Simulation summary

crystal & case & method & remark & result \\
\hline
*Pt(CH3)2(CO)2 + *O → *Pt(CH2)(CH3)(CO)2 + *OH on Pt(111) & - & rev-vdW-DF2 & - & C-H distance in the transition state (breaking bond) 1.34 Å; H-O distance in the transition state (forming bond) 1.28 Å; magnitude of the transition state's imaginary frequency (rigid slab) 1441 cm-1; net Bader charge on the adsorbate in the transition state -0.61 e; zero-point correction to the forward barrier -0.20 eV \\
CH3CH2CH2CH2* → CH3CH2CH2CH* + H* on the Si/Ti-terminated C54-TiSi2(131) surface (lattice parameters a < b < c) & - & rev-vdW-DF2 & - & C-H distance in the transition state (breaking bond) 1.93 Å; magnitude of the transition state's imaginary frequency (rigid slab) 308 cm-1; net Bader charge on the adsorbate in the transition state -1.45 e; zero-point correction to the forward barrier -0.17 eV \\
reaction Cu(hfac)(vtms)* → Cu(CF3C(O)CC(CF3)O)(vtms)* + H* on Al-terminated θ-CuAl2(001) precovered with 5.5 C2H5 per nm² & 1.83 nm² cell, hfac: hexafluoroacetylacetonate, vtms: vinyltrimethylsilane, SiC5H12 & rev-vdW-DF2 & the surface itself rearranges; the layer rearranges into a higher form than its reference, and a lower one may exist & C-H distance in the transition state (breaking bond) 1.78 Å; magnitude of the transition state's imaginary frequency (rigid slab) 431 cm-1; zero-point correction to the forward barrier -0.24 eV \\
H elimination from adsorbed cyclo[CH2CH2CH2CH2CH] to adsorbed cyclo[CH2CH2CH2CHCH] plus adsorbed H on the Al-terminated Ni2Al3(10-11) surface & - & rev-vdW-DF2 & - & C-H distance in the transition state (breaking bond) 1.95 Å; magnitude of the transition state's imaginary frequency (rigid slab) 323 cm-1; net Bader charge on the adsorbate in the transition state -0.85 e; zero-point correction to the forward barrier -0.14 eV \\
CH2C* → CHC* + H* on D0₂₃-ZrAl3(110), Al-terminated & - & rev-vdW-DF2 & - & C-H distance in the transition state (breaking bond) 1.90 Å; magnitude of the transition state's imaginary frequency (rigid slab) 726 cm-1; net Bader charge on the adsorbate in the transition state -2.53 e; zero-point correction to the forward barrier -0.18 eV \\
reaction Rh(MeCp)(chd)* → Rh(cyclo[C(CH2)CHCHCHCH])(chd)* + H* on Rh(211) precovered with 7.3 CO per nm² & 1.78 nm² cell, chd: 1,3-cyclohexadiene & rev-vdW-DF2 & the barrier may be too high, as the path starts above the reactants' lowest state & C-H distance in the transition state (breaking bond) 1.42 Å; magnitude of the transition state's imaginary frequency (rigid slab) 477 cm-1; net Bader charge on the adsorbate in the transition state 0.77 e; zero-point correction to the forward barrier -0.12 eV \\
reaction Ru(CH2CHCHCH2)(PhEt)* + O* → Ru(cyclo[C(CHCH3)CHCHCHCHCH])(CH2CHCHCH2)* + OH* on Ru(0001) precovered with 5.0 O per nm² & 1.59 nm² cell, PhEt: ethylbenzene & rev-vdW-DF2 & - & C-H distance in the transition state (breaking bond) 1.47 Å; H-O distance in the transition state (forming bond) 1.13 Å; magnitude of the transition state's imaginary frequency (rigid slab) 765 cm-1; net Bader charge on the adsorbate in the transition state -0.73 e; zero-point correction to the forward barrier -0.12 eV \\
reaction TiCpCl3* → Ti(cyclo[CCHCHCHCH])Cl3* + H* on Al-terminated Al3Ti(110) precovered with 17.1 Al per nm² & 1.4 nm² cell & rev-vdW-DF2 & the surface itself rearranges; the barrier may be too low, as DFT didn't follow the whole path; DFT didn't follow the whole path & C-H distance in the transition state (breaking bond) 1.36 Å; magnitude of the transition state's imaginary frequency (rigid slab) 604 cm-1; net Bader charge on the adsorbate in the transition state -1.63 e \\
the reaction CH3CH2OH* → CH3CHOH* + H* on Mo(110) precovered with 5.3 I per nm² & 1.12 nm² cell & rev-vdW-DF2 & the barrier may be too high, as the path starts above the reactants' lowest state & C-H distance in the transition state (breaking bond) 1.69 Å; magnitude of the transition state's imaginary frequency (rigid slab) 775 cm-1; net Bader charge on the adsorbate in the transition state -0.33 e; zero-point correction to the forward barrier -0.25 eV \\
*CHCHO + *O → *CHCO + *OH on Ir(100) & - & rev-vdW-DF2 & a much lower path may exist & C-H distance in the transition state (breaking bond) 1.33 Å; H-O distance in the transition state (forming bond) 1.22 Å; magnitude of the transition state's imaginary frequency (rigid slab) 1111 cm-1; net Bader charge on the adsorbate in the transition state -0.78 e; zero-point correction to the forward barrier -0.19 eV \\
H elimination from cyclo[CH2CH2CHCHCH]* to give CpH* and H* on the Al/Ru-terminated (110) facet of RuAl & - & rev-vdW-DF2 & - & C-H distance in the transition state (breaking bond) 1.53 Å; magnitude of the transition state's imaginary frequency (rigid slab) 629 cm-1; net Bader charge on the adsorbate in the transition state -0.63 e; zero-point correction to the forward barrier -0.11 eV \\
reaction TiCpCl3* → Ti(cyclo[CCHCHCHCH])Cl3* + H* on Al-terminated γ-TiAl(110) precovered with 17.5 Al per nm² & 1.37 nm² cell & rev-vdW-DF2 & the barrier may be too low, as DFT didn't follow the whole path; the saddle is mainly another motion than the bond's breaking & C-H distance in the transition state (breaking bond) 1.18 Å; magnitude of the transition state's imaginary frequency (rigid slab) 22 cm-1; net Bader charge on the adsorbate in the transition state -1.47 e; zero-point correction to the forward barrier -0.09 eV \\
CH2CN(ads) → CHCN(ads) + H(ads) on Al/Cu-terminated η2-CuAl(001) in the b < c < a axis setting & - & rev-vdW-DF2 & - & C-H distance in the transition state (breaking bond) 1.75 Å; magnitude of the transition state's imaginary frequency (rigid slab) 858 cm-1; net Bader charge on the adsorbate in the transition state -1.69 e; zero-point correction to the forward barrier -0.19 eV \\
surface reaction Ir(CH2CHCH2)* → Ir(CH2CHCH)* + H* over IrSi(011), Si-terminated, axes b < a < c, with a preadsorbed Si density of 15.3 per nm² & 1.57 nm² cell & rev-vdW-DF2 & the surface itself rearranges; the layer is metastable & C-H distance in the transition state (breaking bond) 1.84 Å; magnitude of the transition state's imaginary frequency (rigid slab) 764 cm-1; net Bader charge on the adsorbate in the transition state -2.13 e; zero-point correction to the forward barrier -0.19 eV \\
reaction Sc(Me-amd)2* → Sc(CH3NC(CH3)NCH2)(Me-amd)* + H* on Sc/Si-terminated ScSi(010) (axes c < a < b) & Me-amd: N,N'-dimethylacetamidinate & rev-vdW-DF2 & - & C-H distance in the transition state (breaking bond) 1.68 Å; magnitude of the transition state's imaginary frequency (rigid slab) 1005 cm-1; net Bader charge on the adsorbate in the transition state -1.38 e; zero-point correction to the forward barrier -0.19 eV \\
reaction Ni(tmeda)Cl2* → Ni(CH3N(CH2)CH2CH2N(CH3)CH3)Cl2* + H* on Al/Ni-terminated NiAl(110) precovered with 21.9 Ni per nm² & 1.64 nm² cell, tmeda: tetramethylethylenediamine & rev-vdW-DF2 & the program warned about an electronic state & C-H distance in the transition state (breaking bond) 1.51 Å; magnitude of the transition state's imaginary frequency (rigid slab) 732 cm-1; net Bader charge on the adsorbate in the transition state -0.16 e; zero-point correction to the forward barrier -0.18 eV \\